Simulation summary

first transition state in the aqueous oxidation of the Si-Si bond of Si(OH)3-Si(OH)3 (a cluster model of silicon) by HO2⁻, 3 further explicit waters, etchant at 1 mol/L, multistep oxidation; at this point: Si-O forms and H transfer | ωB97M-V/SMD//B3LYP-D4 | bond order (Wiberg) of the Si–Si linkage to the departing fragment 0.79 | IAO partial charge of the central Si 1.46 e | IAO-derived partial atomic charge on the Si being displaced 1.39 e
the intermediate in the aqueous oxidation of the Si-Si bond of SiF3-SiH(SiH3)2 (a cluster model of silicon) by peracetic acid, 3 further explicit waters, etchant at 1 mol/L, multistep oxidation; at this point: adduct | ωB97M-V/SMD//B3LYP-D4 | bond order (Wiberg) of the Si–Si linkage to the departing fragment 0.84 | IAO partial charge of the central Si 1.68 e | IAO-derived partial atomic charge on the Si being displaced -0.09 e | Si–O Wiberg index for the newly created bond 0.50
second transition state in the aqueous oxidation of the Si-Si bond of Si(OH)3-SiH2PH2 (a cluster model of phosphorus-doped silicon) by H2O2, 3 further explicit waters, etchant at 1 mol/L, multistep oxidation; at this point: H transfer | ωB97M-V/SMD//B3LYP-D4 | bond order (Wiberg) of the Si–Si linkage to the departing fragment 0.82 | IAO partial charge of the central Si 1.54 e | IAO-derived partial atomic charge on the Si being displaced 0.27 e
first transition state in the aqueous cleavage of the Si-Si bond of SiHF-Si on an edge of a ten-atom cage cut from silicon and capped with H, as on a (100) face (a cluster model of silicon) by acid hydrolysis with H3O⁺, 3 further explicit waters, etchant at 1 mol/L, associative path; at this point: Si-O forms and 2 H transfers | ωB97M-V/SMD//B3LYP-D4 | bond order (Wiberg) of the Si–Si linkage to the departing fragment 0.86 | IAO partial charge of the central Si 0.88 e | IAO-derived partial atomic charge on the Si being displaced -0.07 e | Wiberg index of the developing Si···O bond 0.40
the first transition state in the aqueous cleavage of the Si-Si bond of SiF3-SiH(SiH3)2 (a cluster model of silicon) by HF, 3 further explicit waters, etchant at 1 mol/L, associative path; at this point: Si-F forms and H transfer | ωB97M-V/SMD//B3LYP-D4 | bond order (Wiberg) of the Si–Si linkage to the departing fragment 0.93 | IAO partial charge of the central Si 1.69 e | IAO-derived partial atomic charge on the Si being displaced -0.06 e | Wiberg index of the developing Si···F bond 0.09